First-principles data

[Ziman's formula (on r2SCAN's electron-phonon coupling, with PBEsol's spin-orbit correction)] AsLa2Te [R-3m, No. 166], spin-orbit: if heavy: (1/ρ)(dρ/dT) of the phonon-limited resistivity at 300 K in r2SCAN with any SOC correction = 0.350 % per K
[Ziman's formula (on r2SCAN's electron-phonon coupling, with PBEsol's spin-orbit correction)] GeHfIr4Sb3Ti3 [R3m, No. 160], spin-orbit: if heavy: (1/ρ)(dρ/dT) of the phonon-limited resistivity at 300 K in r2SCAN with any SOC correction = 0.372 % per K
[Ziman's formula (on r2SCAN's electron-phonon coupling, with PBEsol's spin-orbit correction)] ReTa2W [Cmmm, No. 65], spin-orbit: if heavy: (1/ρ)(dρ/dT) of the phonon-limited resistivity at 300 K in r2SCAN with any SOC correction = 0.364 % per K
[Ziman's formula (on r2SCAN's electron-phonon coupling, with PBEsol's spin-orbit correction)] Mo4P3Te2 [R3m, No. 160], spin-orbit: if heavy: (1/ρ)(dρ/dT) of the phonon-limited resistivity at 300 K in r2SCAN with any SOC correction = 0.394 % per K
[Ziman's formula (on r2SCAN's electron-phonon coupling, with PBEsol's spin-orbit correction)] Os3RuTi4 [Im-3m, No. 229], spin-orbit: if heavy: (1/ρ)(dρ/dT) of the phonon-limited resistivity at 300 K in r2SCAN with any SOC correction = 0.402 % per K
[Ziman's formula (on r2SCAN's electron-phonon coupling, with PBEsol's spin-orbit correction)] B4HfSc [Immm, No. 71], spin-orbit: if heavy: (1/ρ)(dρ/dT) of the phonon-limited resistivity at 300 K in r2SCAN with any SOC correction = 0.535 % per K
[Ziman's formula (on r2SCAN's electron-phonon coupling, with PBEsol's spin-orbit correction)] Si4TiW [P4/mmm, No. 123], spin-orbit: if heavy: (1/ρ)(dρ/dT) of the phonon-limited resistivity at 300 K in r2SCAN with any SOC correction = 0.405 % per K
[Ziman's formula (on r2SCAN's electron-phonon coupling, with PBEsol's spin-orbit correction)] CaIrRh [Imma, No. 74], spin-orbit: if heavy: (1/ρ)(dρ/dT) of the phonon-limited resistivity at 300 K in r2SCAN with any SOC correction = 0.345 % per K
[Ziman's formula (on r2SCAN's electron-phonon coupling, with PBEsol's spin-orbit correction)] HfAs [R3m], spin-orbit: if heavy: (1/ρ)(dρ/dT) of the phonon-limited resistivity at 300 K in r2SCAN with any SOC correction = 0.355 % per K
[Ziman's formula (on r2SCAN's electron-phonon coupling, with PBEsol's spin-orbit correction)] Bi2La3Te3 [P4/nmm, No. 129], spin-orbit: if heavy: (1/ρ)(dρ/dT) of the phonon-limited resistivity at 300 K in r2SCAN with any SOC correction = 0.342 % per K
[Ziman's formula (on r2SCAN's electron-phonon coupling, with PBEsol's spin-orbit correction)] B4Ta3 [Immm, No. 71], spin-orbit: if heavy: (1/ρ)(dρ/dT) of the phonon-limited resistivity at 300 K in r2SCAN with any SOC correction = 0.442 % per K
[Ziman's formula (on r2SCAN's electron-phonon coupling, with PBEsol's spin-orbit correction)] Au2Hf [P6_222, No. 180], spin-orbit: if heavy: (1/ρ)(dρ/dT) of the phonon-limited resistivity at 300 K in r2SCAN with any SOC correction = 0.345 % per K
[Ziman's formula (on r2SCAN's electron-phonon coupling, with PBEsol's spin-orbit correction)] P2Sc3Te [P6_3/mmc, No. 194], spin-orbit: if heavy: (1/ρ)(dρ/dT) of the phonon-limited resistivity at 300 K in r2SCAN with any SOC correction = 0.401 % per K
[Ziman's formula (on r2SCAN's electron-phonon coupling, with PBEsol's spin-orbit correction)] Br4OOsTl [C2/m, No. 12]: (1/ρ)(dρ/dT) of the phonon-limited resistivity at 300 K in r2SCAN with any SOC correction = 0.403 % per K
[Ziman's formula (on r2SCAN's electron-phonon coupling, with PBEsol's spin-orbit correction)] NaIn5Te6 [P-3m1], spin-orbit: if heavy: (1/ρ)(dρ/dT) of the phonon-limited resistivity at 300 K in r2SCAN with any SOC correction = 0.341 % per K
[Ziman's formula (on r2SCAN's electron-phonon coupling, with PBEsol's spin-orbit correction)] HfN5Sc4 [Immm, No. 71]: (1/ρ)(dρ/dT) of the phonon-limited resistivity at 300 K in r2SCAN with any SOC correction = 0.528 % per K